## Ta–F bond cleavage in TaF* on Si-terminated TaSi2(10-12) precovered to 3.9 Cl per nm², slab cell with a surface area of 1.53 nm²
rev-vdW-DF2 results
length of the breaking Ta-F bond in the transition state: 2.78 Å
magnitude of the imaginary frequency at the transition state in the rigid-slab approximation: 60 1/cm
net Bader charge on the adsorbate in the activated complex: -0.18 e
zero-point energy correction to the forward activation energy: -0.01 eV